Mg4GeSiO8 in P3m1, neutral O vacancy (site 1 of 4), 28-atom cell
functional: r2SCAN meta-GGA
maximum host-atom displacement: 0.216 Å

Ge6Si5Sn in Pm, neutral interstitial germanium, 24-atom supercell
functional: DFT (PBE)
maximum host-atom displacement: 0.289 Å

I2MgO6 in P3, neutral interstitial iodine, 27-atom supercell
functional: PBE+D3(BJ)
maximum host-atom displacement: 2.160 Å

Pb2HfTiO6 in I4mm, neutral O vacancy (next to 1 Hf), 30-atom cell
functional: DFT (PBE)
maximum host-atom displacement: 0.481 Å

Ba2FeNbO6 in Amm2, neutral interstitial niobium, 30-atom supercell
functional: DFT (PBE)
remark: not the ground state
maximum host-atom displacement: 2.957 Å

1T-PtSe2, neutral fluorine interstitial, 27-atom supercell
functional: PBE+D3(BJ)
maximum host-atom displacement: 0.178 Å

ordered Si0.5Ge0.5 in Pmma, neutral fluorine interstitial, in-plane biaxial strain of +3%, (010) orientation (pseudocubic {110}), 32-atom simulation cell
functional: DFT (PBEsol)
maximum host-atom displacement: 0.604 Å

C3Ge2Si3Sn2 in P3m1, neutral silicon-site vacancy (site 3 of 3), 30-atom supercell
functional: r2SCAN meta-GGA
maximum host-atom displacement: 0.997 Å

andalusite (Al2O5Si), neutral interstitial oxygen, 32-atom supercell
functional: DFT (PBE)
maximum host-atom displacement: 0.294 Å

ordered W0.5Mo0.5S1.5Te0.5 in P3m1, neutral interstitial sulfur, 36-atom supercell
functional: PBE+D3(BJ)
remark: doubtful: the cells may differ in a second way, such as a distortion that only some of them made, so their differences needn't come from the stated change
maximum host-atom displacement: 1.440 Å

ordered Sc0.4In0.4Ga0.2N in R3m, neutral oxygen interstitial, 30-atom supercell
functional: DFT-LDA
maximum host-atom displacement: 0.576 Å

Cd4Hg2SSe5 in Cm, neutral interstitial sulfur, 36-atom supercell
functional: r2SCAN meta-GGA
maximum host-atom displacement: 1.250 Å